Simulation summary

r2SCAN+rVV10 gives At6 Cs2 Li1 Y1 in Fm-3m a mean Bader atomic volume of cesium of 43.8 Å^3, a mean Bader atomic volume of lithium of 4.2 Å^3, a mean Bader atomic volume of yttrium of 16.4 Å^3 and a mean Bader atomic volume of astatine of 57.5 Å^3. r2SCAN+rVV10 gives Na<sub>5</sub>AsS<sub>4</sub>Cl<sub>2</sub> in Amm2 a mean Bader atomic volume of sodium of 9.9 Å^3, a mean Bader atomic volume of arsenic of 14.3 Å^3, a mean Bader atomic volume of sulfur of 36.8 Å^3 and a mean Bader atomic volume of chlorine of 36.8 Å^3. r2SCAN gives Zr<sub>2</sub>Fe<sub>21</sub>B<sub>6</sub> in Fm-3m a mean Bader atomic volume of zirconium of 12.9 Å^3, a mean Bader atomic volume of iron of 11.3 Å^3 and a mean Bader atomic volume of boron of 9.1 Å^3. r2SCAN predicts that Sr2Ir4GeAs3 in P-4m2 has a mean Bader atomic volume of strontium of 16.7 Å^3, a mean Bader atomic volume of iridium of 21.7 Å^3, a mean Bader atomic volume of germanium of 14.7 Å^3 and a mean Bader atomic volume of arsenic of 17.2 Å^3. r2SCAN predicts that La2OsO5 in I4/m has a mean Bader atomic volume of lanthanum of 18.4 Å^3, a mean Bader atomic volume of osmium of 13.7 Å^3 and a mean Bader atomic volume of oxygen of 14.1 Å^3. r2SCAN+U predicts that UV<sub>2</sub>O<sub>6</sub> in P-31m has a mean Bader atomic volume of uranium of 14.5 Å^3, a mean Bader atomic volume of vanadium of 7.5 Å^3 and a mean Bader atomic volume of oxygen of 12.2 Å^3. r2SCAN predicts that Nb<sub>2</sub>RhPt<sub>6</sub> in C2/m has a mean Bader atomic volume of niobium of 11.7 Å^3, a mean Bader atomic volume of rhodium of 14.4 Å^3 and a mean Bader atomic volume of platinum of 16.9 Å^3. r2SCAN+rVV10 gives HgAs<sub>2</sub> in C2/m a mean Bader atomic volume of mercury of 29.1 Å^3 and a mean Bader atomic volume of arsenic of 25.3 Å^3.